First-principles data

[RPBE] ScGaInN3 in Pm (remark: doubtful: it includes the strain energy of another functional's geometry): Sc2InN3–Ga2InN3 mixing energy (P21/m endmembers as reference) = 57.12 meV/atom